Q: What does PBE0-D3(BJ)//ωB97X-D3(BJ) give for V(OH)2⁺ formation from gas-phase VO(OH)2 (e⁻ + VO(OH)2 → V(OH)2⁺ + O + 2e⁻) (remark: not checked against measurements)?
A: The thermodynamic threshold (T = 0 K) is 13.33 eV.

Task: estimate the PBE0-D3(BJ)//ωB97X-D3(BJ) result for the gas-phase ion-pair formation e⁻ + IrCp(CO)(OH2) → IrCp(OH2)⁻ (as loosely held pieces) + CO⁺ + e⁻ (remark: not checked against measurements).
Answer: thermodynamic threshold (T = 0 K) 16.29 eV